Formula	Space group	Method	Density of states within about 0.4 eV of the Fermi energy [states/eV per atom]	Spin polarisation in the vicinity of the Fermi level [%]	Maximum spin magnetic moment on a single atom [Bohr magnetons]
FeCo3	R-3m	r²SCAN	0.744	-63.95	2.830